trigonal CuAuLaCa (P3m1); PBEsol; lowest optical phonon at the zone centre (negative if imaginary): 63.66 cm⁻¹; resistivity from phonons at 300 K (in the basal plane): 51.63 μΩ cm; resistivity from phonons at 300 K (along c): 56.59 μΩ cm; electron-phonon coupling constant λ: 0.497; electrons' mean free path at 300 K: 3.424 nm